First-principles data

When rhombohedral Na2Li2OSe (R3m) is calculated with MACE-MPA-0 (machine-learned potential), the volume per atom is 17.4 A^3/atom.
When Sr2HgP2 (Ibam) is calculated with PBE+D3, the average electron effective mass is 0.73 m₀.
We ran PBE+D3(BJ) on trigonal Ti3Se2Te4 (P3m1) (+4.5% [11-20] uniaxial strain) and found that its average strain perpendicular to the loading direction is -1.061 %.
We ran PBE on tetragonal Ta3Si5 (P4/mmm) and found that its D(E) averaged from about 0.2 eV below to about 0.2 eV above EF is 0.774 states/eV per atom.
We ran PBEsol on Ce2RuAlO6 (P4/mmm) and found that its crystallographic density Dx is 7.516 g/cm³, its ⟨dNN⟩ is 2.034 Å, its unit cell dimension a is 5.400 Å, its c is 3.821 Å and its average of the 6 shortest interatomic distances from the Ru site is 1.954 Å.
When hexagonal ordered Ta0.5Nb0.5S2 (P-6m2) (+0.8% isotropic strain within the (0001) plane) is calculated with rev-vdW-DF2, the volume per atom is 19.1 A^3/atom.
When monoclinic KRuHf2O6 (C2/m) is calculated with MACE-MPA-0 (machine-learned potential), the lowest optical-branch frequency at the BZ center (negative for an imaginary mode) is -83.76 cm-1.
We ran PBEsol on monoclinic NiP2 (C2/c) (+1.6% biaxial strain in the (100) plane, other dimensions held) and found that its total energy per atom referenced to zero strain is 10.29 meV per atom and its average of the two in-plane principal stresses (tension taken as positive) is 7.073 GPa.